First-principles data

When the reaction Ir(cod)(Cp)* → Ir(cod)* + (Cp)* on Ir(111) precovered with 7.4 O per nm² (1.61 nm² cell, cod: 1,5-cyclooctadiene) is calculated with harmonic transition-state theory on r2SCAN+rVV10//rev-vdW-DF2 (remark: the same calculation in rev-vdW-DF2 missed its lab check on clean surfaces' barriers; DFT didn't follow the whole path; may be too fast, as any rise to the separated fragments isn't counted), the base-10 logarithm of the forward reaction rate constant in s⁻¹ at 200 °C is -6.4, the base-10 logarithm of the forward reaction rate constant in s⁻¹ at 300 °C is -2.9 and the base-10 logarithm of the forward reaction rate constant in s⁻¹ at 400 °C is -0.4.
We ran harmonic transition-state theory on optB88-vdW//rev-vdW-DF2 on SiH3Cl* dissociation to SiH2Cl* and H* on the Co/Si-terminated CoSi(100) surface at a preadsorbed CO coverage of 3.4 nm⁻² (slab area 1.17 × 10⁻¹⁴ cm² per cell) (remark: the same calculation in rev-vdW-DF2 missed its lab check on clean surfaces' barriers; it may split as it lands) and found that its base-10 logarithm of the forward reaction rate constant in s⁻¹ at 200 °C is 10.0, its base-10 logarithm of the forward reaction rate constant in s⁻¹ at 300 °C is 10.6 and its base-10 logarithm of the forward reaction rate constant in s⁻¹ at 400 °C is 11.1.
We ran harmonic transition-state theory on optB88-vdW//rev-vdW-DF2 on bond scission in CH3CNCH2* to give CH3CN* and CH2* on NiSi(010) with a mixed Ni–Si termination (axis convention b < a < c) (remark: the same calculation in rev-vdW-DF2 missed its lab check on barriers) and found that its base-10 logarithm of the forward reaction rate constant in s⁻¹ at 200 °C is 3.6, its base-10 logarithm of the forward reaction rate constant in s⁻¹ at 300 °C is 5.5, its base-10 logarithm of the forward reaction rate constant in s⁻¹ at 400 °C is 6.8 and its log10 of the reverse reaction rate per site in s⁻¹ at unit coverages and 300 °C is -0.5.
When the reaction CH3OH* → CH3O* + H* on Ru(10-15) precovered with 0.6 cymene per nm² (1.69 nm² cell, cymene: p-cymene) is calculated with harmonic transition-state theory on optB88-vdW//rev-vdW-DF2 (remark: the same calculation in rev-vdW-DF2 missed its lab check on clean surfaces' barriers; the search may have missed a lower arrangement of the layer), the base-10 logarithm of the forward reaction rate constant in s⁻¹ at 200 °C is 9.7, the base-10 logarithm of the forward reaction rate constant in s⁻¹ at 300 °C is 10.4, the base-10 logarithm of the forward reaction rate constant in s⁻¹ at 400 °C is 10.8 and the log10 of the reverse reaction rate per site in s⁻¹ at unit coverages and 300 °C is 0.7.
We ran harmonic transition-state theory on rev-vdW-DF2 on the reaction Zr(CH3)2Cp2* → Zr(cyclo[CCHCHCHCH])(CH3)2(Cp)* + H* on Si-terminated ZrSi2(021) (axes c < a < b) (remark: this method missed its lab check on barriers; a lower path, on which other bonds change too, may exist) and found that its base-10 logarithm of the forward reaction rate constant in s⁻¹ at 200 °C is 1.1, its base-10 logarithm of the forward reaction rate constant in s⁻¹ at 300 °C is 3.0, its base-10 logarithm of the forward reaction rate constant in s⁻¹ at 400 °C is 4.2, its log10 of the reverse reaction rate per site in s⁻¹ at unit coverages and 300 °C is -3.2 and its log₁₀ of the surface reaction probability per collision from the gas phase at 300 °C is -5.3.
We ran harmonic transition-state theory on rev-vdW-DF2 on the reaction HfH(cyclo[CCHCHCHCH])CpCl* → HfH(cyclo[CCHCHCHCH])(Cp)* + Cl* on Hf/N-terminated HfN(100) (remark: this method missed its lab check on barriers) and found that its base-10 logarithm of the forward reaction rate constant in s⁻¹ at 200 °C is 9.8, its base-10 logarithm of the forward reaction rate constant in s⁻¹ at 300 °C is 10.3, its base-10 logarithm of the forward reaction rate constant in s⁻¹ at 400 °C is 10.6 and its log10 of the reverse reaction rate per site in s⁻¹ at unit coverages and 300 °C is 11.3.
We ran harmonic transition-state theory on RPBE//rev-vdW-DF2 on the reaction NiCp(NO)* → Ni(cyclo[CCHCHCHCH])(NO)* + H* on Si-terminated NiSi2(111) precovered with 7.8 Cl per nm² (1.15 nm² cell) (remark: an adsorbed state may be short-lived; the surface itself rearranges; the layer rearranges into a higher form than its reference, and a lower one may exist; may be too fast, as any rise to the separated fragments isn't counted; the reactant is unbound in this method, so this means little) and found that its base-10 logarithm of the forward reaction rate constant in s⁻¹ at 200 °C is -26.3, its base-10 logarithm of the forward reaction rate constant in s⁻¹ at 300 °C is -19.7 and its base-10 logarithm of the forward reaction rate constant in s⁻¹ at 400 °C is -15.0.
We ran harmonic transition-state theory on RPBE//rev-vdW-DF2 on the elementary step Rh(CH2CHCH2)3* + O* ⟶ Rh(CH2CHCH2)2(CH2CHCH)* + OH* on O-precovered Rh(111) at 10.2 O per nm² (slab area 1.57 × 10⁻¹⁴ cm² per cell) (remark: an adsorbed state may be short-lived; may be too fast, as any rise to the separated fragments isn't counted) and found that its log10 of the forward rate constant in s⁻¹ at 200 °C, per site at unit coverages is -6.5, its log10 of the forward rate constant in s⁻¹ at 300 °C, per site at unit coverages is -3.1 and its log10 of the forward rate constant in s⁻¹ at 400 °C, per site at unit coverages is -0.6.
When the reaction AlH2F* → AlHF* + H* on Al/Ru-terminated RuAl(110) is calculated with harmonic transition-state theory on RPBE//rev-vdW-DF2, the base-10 logarithm of the forward reaction rate constant in s⁻¹ at 200 °C is 12.1, the base-10 logarithm of the forward reaction rate constant in s⁻¹ at 300 °C is 12.3, the base-10 logarithm of the forward reaction rate constant in s⁻¹ at 400 °C is 12.4 and the log₁₀ of the surface reaction probability per collision from the gas phase at 300 °C is 0.0.
When Mo(CO)3* → Mo(CO)2* + CO* on the Mo/Si-terminated tetragonal MoSi2(110) surface is calculated with harmonic transition-state theory on optB88-vdW//rev-vdW-DF2 (remark: the same calculation in rev-vdW-DF2 missed its lab check on barriers; no saddle, and the path may rise further), the base-10 logarithm of the forward reaction rate constant in s⁻¹ at 200 °C is 8.0, the base-10 logarithm of the forward reaction rate constant in s⁻¹ at 300 °C is 9.1, the base-10 logarithm of the forward reaction rate constant in s⁻¹ at 400 °C is 9.8 and the log10 of the reverse reaction rate per site in s⁻¹ at unit coverages and 300 °C is 3.8.
We ran harmonic transition-state theory on optB88-vdW//rev-vdW-DF2 on the reaction Sc(Me-amd)Cp2* → Sc(cyclo[CCHCHCHCH])(Me-amd)(Cp)* + H* on Sc/Si-terminated ScSi(010) (axes c < a < b) (Me-amd: N,N'-dimethylacetamidinate) (remark: the same calculation in rev-vdW-DF2 missed its lab check on barriers; an adsorbate's ring lies on the surface, and has nearly left its metal) and found that its base-10 logarithm of the forward reaction rate constant in s⁻¹ at 200 °C is 4.9, its base-10 logarithm of the forward reaction rate constant in s⁻¹ at 300 °C is 6.4, its base-10 logarithm of the forward reaction rate constant in s⁻¹ at 400 °C is 7.5 and its log10 of the reverse reaction rate per site in s⁻¹ at unit coverages and 300 °C is 2.4.
When the reaction Sc(Me-amd)3* → Sc(Me-amd)2* + Me-amd* on Al/Sc-terminated Al3Sc(111) precovered with 2.5 CH3CH(CH2)CH3 per nm² (2.03 nm² cell, Me-amd: N,N'-dimethylacetamidinate) is calculated with harmonic transition-state theory on RPBE//rev-vdW-DF2 (remark: may be too fast, as any rise to the separated fragments isn't counted; the reactant is unbound in this method, so this means little), the base-10 logarithm of the forward reaction rate constant in s⁻¹ at 200 °C is 3.2, the base-10 logarithm of the forward reaction rate constant in s⁻¹ at 300 °C is 4.9 and the base-10 logarithm of the forward reaction rate constant in s⁻¹ at 400 °C is 6.1.
We ran harmonic transition-state theory on optB88-vdW//rev-vdW-DF2 on the reaction Cu(C2H5)* → Cu(C2H4)* + H* on Al/Cu-terminated θ-CuAl2(101) (remark: the same calculation in rev-vdW-DF2 missed its lab check on barriers) and found that its base-10 logarithm of the forward reaction rate constant in s⁻¹ at 200 °C is 2.7, its base-10 logarithm of the forward reaction rate constant in s⁻¹ at 300 °C is 4.5, its base-10 logarithm of the forward reaction rate constant in s⁻¹ at 400 °C is 5.8 and its log10 of the reverse reaction rate per site in s⁻¹ at unit coverages and 300 °C is 6.5.
When the reaction Pt(CH2CHCH2)2* → Pt(CH2CHCH2)(CH2CHCH)* + H* on Si-terminated PtSi(011) (axes b < a < c) precovered with 3.8 CH2CHCH2 per nm² (slab area 1.58 × 10⁻¹⁴ cm² per cell) is calculated with harmonic transition-state theory on RPBE//rev-vdW-DF2 (remark: the layer rearranges into a higher form than its reference, and a lower one may exist; may be too fast, as any rise to the separated fragments isn't counted), the base-10 logarithm of the forward reaction rate constant in s⁻¹ at 200 °C is -4.6, the base-10 logarithm of the forward reaction rate constant in s⁻¹ at 300 °C is -1.5 and the base-10 logarithm of the forward reaction rate constant in s⁻¹ at 400 °C is 0.7.
When H elimination from Mo((CH3)3CN)2(N(CH3)2)2* to Mo((CH3)3CN)2(CH3NCH2)(N(CH3)2)* + H* on the Mo(321) slab precovered by 5.4 CO species per nm² (slab area 1.67 × 10⁻¹⁴ cm² per cell) is calculated with harmonic transition-state theory on optB88-vdW//rev-vdW-DF2 (remark: the same calculation in rev-vdW-DF2 missed its lab check on clean surfaces' barriers; the barrier may be far too high, as the path may not begin at the reactant's lowest pose; may be too fast, as any rise to the separated fragments isn't counted), the base-10 logarithm of the forward reaction rate constant in s⁻¹ at 200 °C is 3.1, the base-10 logarithm of the forward reaction rate constant in s⁻¹ at 300 °C is 4.7, the base-10 logarithm of the forward reaction rate constant in s⁻¹ at 400 °C is 5.8 and the base-10 logarithm of the reaction probability per incident gas molecule at 300 °C, if not blocked by the layer is 0.0.
When H2* → 2 H* on the (110) facet of Al3Ta, Al-terminated and precovered with 15.8 Ta per nm² (slab area 1.4 × 10⁻¹⁴ cm² per cell) is calculated with harmonic transition-state theory on RPBE//rev-vdW-DF2 (remark: an adsorbed state may be short-lived; it may split as it lands), the base-10 logarithm of the forward reaction rate constant in s⁻¹ at 200 °C is 12.6, the base-10 logarithm of the forward reaction rate constant in s⁻¹ at 300 °C is 12.5 and the base-10 logarithm of the forward reaction rate constant in s⁻¹ at 400 °C is 12.5.
We ran harmonic transition-state theory on optB88-vdW//rev-vdW-DF2 on the reaction (EtCp)* → cyclo[C(CHCH3)CHCHCHCH]* + H* on Co/Si-terminated CoSi2(110) (remark: the same calculation in rev-vdW-DF2 missed its lab check on barriers) and found that its base-10 logarithm of the forward reaction rate constant in s⁻¹ at 200 °C is 10.4, its base-10 logarithm of the forward reaction rate constant in s⁻¹ at 300 °C is 10.5, its base-10 logarithm of the forward reaction rate constant in s⁻¹ at 400 °C is 10.6 and its log10 of the reverse reaction rate per site in s⁻¹ at unit coverages and 300 °C is 9.5.
We ran harmonic transition-state theory on rev-vdW-DF2 on the reaction Al(N(CH3)2)3Br* → Al(N(CH3)2)3* + Br* on Al-terminated D023-ZrAl3(110) (remark: this method missed its lab check on barriers) and found that its base-10 logarithm of the forward reaction rate constant in s⁻¹ at 200 °C is 7.1, its base-10 logarithm of the forward reaction rate constant in s⁻¹ at 300 °C is 8.3, its base-10 logarithm of the forward reaction rate constant in s⁻¹ at 400 °C is 9.1 and its log10 of the reverse reaction rate per site in s⁻¹ at unit coverages and 300 °C is 2.1.
We ran harmonic transition-state theory on RPBE//rev-vdW-DF2 on the reaction Ti(CH3)2Cp2* → Ti(CH3)2(Cp)* + (Cp)* on Si-terminated C54-TiSi2(111) precovered with 8.8 Cl per nm² (slab area 1.82 × 10⁻¹⁴ cm² per cell) (remark: the surface itself rearranges; the layer rearranges into a lower form than its reference; the barrier may be far too high, as the path may not begin at the reactant's lowest pose; counts from the reactant's rearranged layer; the top may be too high, as its layer is in a higher form than the reactant's; may include a further rebuilding of the surface; a lower path may have been missed; only an estimate, as no saddle converged; may be too fast, as any rise to the separated fragments isn't counted; the reactant is unbound in this method, so this means little) and found that its base-10 logarithm of the forward reaction rate constant in s⁻¹ at 200 °C is -11.8, its base-10 logarithm of the forward reaction rate constant in s⁻¹ at 300 °C is -7.4 and its base-10 logarithm of the forward reaction rate constant in s⁻¹ at 400 °C is -4.3.
When the CH3C(CH)OH* → CH3C(CH)O* + H* step on the (001) face of Al/Cu-terminated η2-CuAl, indexed with b < c < a is calculated with harmonic transition-state theory on optB88-vdW//rev-vdW-DF2 (remark: the same calculation in rev-vdW-DF2 missed its lab check on barriers), the base-10 logarithm of the forward reaction rate constant in s⁻¹ at 200 °C is 10.7, the base-10 logarithm of the forward reaction rate constant in s⁻¹ at 300 °C is 11.2, the base-10 logarithm of the forward reaction rate constant in s⁻¹ at 400 °C is 11.5 and the log10 of the reverse reaction rate per site in s⁻¹ at unit coverages and 300 °C is 0.2.
When dissociation of adsorbed SiH3N(CH3)2 into SiH2N(CH3)2* and H* on the Ru/Si-terminated (110) surface of CsCl-type RuSi at an extra Si precoverage of 14.4 nm⁻² (slab area 0.97 × 10⁻¹⁴ cm² per cell) is calculated with harmonic transition-state theory on optB88-vdW//rev-vdW-DF2 (remark: the same calculation in rev-vdW-DF2 missed its lab check on clean surfaces' barriers; the surface itself rearranges; may be too fast, as any rise to the separated fragments isn't counted), the base-10 logarithm of the forward reaction rate constant in s⁻¹ at 200 °C is 4.6, the base-10 logarithm of the forward reaction rate constant in s⁻¹ at 300 °C is 6.0, the base-10 logarithm of the forward reaction rate constant in s⁻¹ at 400 °C is 7.1 and the log₁₀ of the surface reaction probability per collision from the gas phase at 300 °C is -5.5.
When Ni(tmeda)Cl2* + AlH(CH3)2* → Ni(tmeda)Cl* + AlH(CH3)2Cl* on Ni2Al3(10-11) (Al-terminated) (tmeda: tetramethylethylenediamine) is calculated with harmonic transition-state theory on rev-vdW-DF2 (remark: this method missed its lab check on barriers; a lower path, on which other bonds change too, may exist; a much lower path may exist), the log10 of the forward rate constant in s⁻¹ at 200 °C, per site at unit coverages is -0.1, the log10 of the forward rate constant in s⁻¹ at 300 °C, per site at unit coverages is 2.2, the log10 of the forward rate constant in s⁻¹ at 400 °C, per site at unit coverages is 3.8 and the log10 of the reverse reaction rate per site in s⁻¹ at unit coverages and 300 °C is -1.5.
We ran harmonic transition-state theory on r2SCAN+rVV10//rev-vdW-DF2 on the reaction TiCpCl3* + H* → TiCpCl2* + HCl* on Al-terminated γ-TiAl(110) precovered with 6.6 H per nm² (1.37 nm² cell) (remark: the same calculation in rev-vdW-DF2 missed its lab check on clean surfaces' barriers; the energy of spin polarization is rev-vdW-DF2's; the layer rearranges into a lower form than its reference; the layer has a lower arrangement that the search missed; the path's real top is probably higher; only an estimate, as no saddle converged; the slab's lower magnetic state isn't used; may be too fast, as any rise to the separated fragments isn't counted) and found that its log10 of the forward rate constant in s⁻¹ at 200 °C, per site at unit coverages is -1.5, its log10 of the forward rate constant in s⁻¹ at 300 °C, per site at unit coverages is 1.4 and its log10 of the forward rate constant in s⁻¹ at 400 °C, per site at unit coverages is 3.4.
When the reaction SiBr3N(CH3)2* → SiBr2N(CH3)2* + Br* on Si-terminated HfSi(210) (axes b < c < a) is calculated with harmonic transition-state theory on RPBE//rev-vdW-DF2 (remark: the saddle is mainly another motion than the bond's breaking; the reactant is unbound in this method, so this means little), the base-10 logarithm of the forward reaction rate constant in s⁻¹ at 200 °C is 7.2, the base-10 logarithm of the forward reaction rate constant in s⁻¹ at 300 °C is 7.9 and the base-10 logarithm of the forward reaction rate constant in s⁻¹ at 400 °C is 8.4.
When the reaction Ti(HN(CH3)2)(N(CH3)2)2CpN* → Ti(N(CH3)2)2CpN* + HN(CH3)2* on N/Ti-terminated TiN(100) is calculated with harmonic transition-state theory on rev-vdW-DF2 (remark: this method missed its lab check on barriers; only an estimate, as no saddle converged), the base-10 logarithm of the forward reaction rate constant in s⁻¹ at 200 °C is 9.4, the base-10 logarithm of the forward reaction rate constant in s⁻¹ at 300 °C is 9.9, the base-10 logarithm of the forward reaction rate constant in s⁻¹ at 400 °C is 10.3 and the log10 of the reverse reaction rate per site in s⁻¹ at unit coverages and 300 °C is 0.3.
We ran harmonic transition-state theory on rev-vdW-DF2 on SiH4* → SiH3* + H* on the Si-terminated MnP-type RhSi(011) surface (b < a < c setting) with 15.2 Si nm⁻² preadsorbed (slab area 1.58 × 10⁻¹⁴ cm² per cell) (remark: this method missed its lab check on clean surfaces' barriers) and found that its base-10 logarithm of the forward reaction rate constant in s⁻¹ at 200 °C is 4.1, its base-10 logarithm of the forward reaction rate constant in s⁻¹ at 300 °C is 5.3, its base-10 logarithm of the forward reaction rate constant in s⁻¹ at 400 °C is 6.1, its log10 of the reverse reaction rate per site in s⁻¹ at unit coverages and 300 °C is -1.7 and its log₁₀ of the surface reaction probability per collision from the gas phase at 300 °C is -6.0.
When N2H4(ads) → 2 NH2(ads) on Pt(111) is calculated with harmonic transition-state theory on RPBE//rev-vdW-DF2 (remark: only an estimate, as no saddle converged), the base-10 logarithm of the forward reaction rate constant in s⁻¹ at 200 °C is 4.9, the base-10 logarithm of the forward reaction rate constant in s⁻¹ at 300 °C is 6.2, the base-10 logarithm of the forward reaction rate constant in s⁻¹ at 400 °C is 7.1, the log10 of the reverse reaction rate per site in s⁻¹ at unit coverages and 300 °C is 3.8 and the log₁₀ of the surface reaction probability per collision from the gas phase at 300 °C is -4.1.
We ran harmonic transition-state theory on r2SCAN+rVV10//rev-vdW-DF2 on the reaction NiCl2* → NiCl* + Cl* on Ni-terminated δ-Ni2Si(100) (axes b < a < c) precovered with 5.7 Cl per nm² (slab area 1.05 × 10⁻¹⁴ cm² per cell) (remark: the same calculation in rev-vdW-DF2 missed its lab check on clean surfaces' barriers; an adsorbed state may be short-lived; it may split as it lands; the saddle has no imaginary mode on a rigid slab) and found that its base-10 logarithm of the forward reaction rate constant in s⁻¹ at 200 °C is 4.4, its base-10 logarithm of the forward reaction rate constant in s⁻¹ at 300 °C is 5.9 and its base-10 logarithm of the forward reaction rate constant in s⁻¹ at 400 °C is 6.8.
When *SiH3N(CH3)2 decomposition to *N(CH3)2 + *SiH3 over the Si-terminated (110) facet of Mo3Si already covered by 8.9 Cl adatoms per nm² (slab area 1.35 × 10⁻¹⁴ cm² per cell) is calculated with harmonic transition-state theory on rev-vdW-DF2 (remark: this method missed its lab check on clean surfaces' barriers; the surface itself rearranges; the layer rearranges into a higher form than its reference, and a lower one may exist; may be too fast, as any rise to the separated fragments isn't counted), the base-10 logarithm of the forward reaction rate constant in s⁻¹ at 200 °C is -22.2, the base-10 logarithm of the forward reaction rate constant in s⁻¹ at 300 °C is -16.6, the base-10 logarithm of the forward reaction rate constant in s⁻¹ at 400 °C is -12.7 and the base-10 logarithm of the reaction probability per incident gas molecule at 300 °C, if not blocked by the layer is -29.4.
When the Ir(CH2CCH2)* → Ir* + CH2CCH2* step on an IrSi(011) surface (b < a < c) terminated by Si and precovered with 16.5 Si atoms per nm² (slab area 1.57 × 10⁻¹⁴ cm² per cell) is calculated with harmonic transition-state theory on r2SCAN+rVV10//rev-vdW-DF2 (remark: the same calculation in rev-vdW-DF2 missed its lab check on clean surfaces' barriers; the surface itself rearranges; the barrier may be too low, as DFT didn't follow the whole path), the base-10 logarithm of the forward reaction rate constant in s⁻¹ at 200 °C is 4.3, the base-10 logarithm of the forward reaction rate constant in s⁻¹ at 300 °C is 6.0, the base-10 logarithm of the forward reaction rate constant in s⁻¹ at 400 °C is 7.3 and the log10 of the reverse reaction rate per site in s⁻¹ at unit coverages and 300 °C is -5.7.
When the surface reaction CHCCHCC(ads) → CCCHCC(ads) + H(ads) on Al/Co-terminated CoAl(110) initially covered with 3.3 I adatoms per nm² (slab area 0.91 × 10⁻¹⁴ cm² per cell) is calculated with harmonic transition-state theory on rev-vdW-DF2 (remark: this method missed its lab check on clean surfaces' barriers; the barrier may be too high, as the path starts above the reactants' lowest state), the base-10 logarithm of the forward reaction rate constant in s⁻¹ at 200 °C is 1.6, the base-10 logarithm of the forward reaction rate constant in s⁻¹ at 300 °C is 3.7, the base-10 logarithm of the forward reaction rate constant in s⁻¹ at 400 °C is 5.2 and the log10 of the reverse reaction rate per site in s⁻¹ at unit coverages and 300 °C is 3.8.
We ran harmonic transition-state theory on r2SCAN+rVV10//rev-vdW-DF2 on the reaction Al(EtCp)I* → Al(EtCp)* + I* on Al-terminated NiAl(100) (remark: the same calculation in rev-vdW-DF2 missed its lab check on barriers; an adsorbate's ring lies on the surface, and has nearly left its metal; close to its periodic image, so may depend on the cell's size) and found that its base-10 logarithm of the forward reaction rate constant in s⁻¹ at 200 °C is 11.3, its base-10 logarithm of the forward reaction rate constant in s⁻¹ at 300 °C is 11.6, its base-10 logarithm of the forward reaction rate constant in s⁻¹ at 400 °C is 11.7 and its log10 of the reverse reaction rate per site in s⁻¹ at unit coverages and 300 °C is 8.5.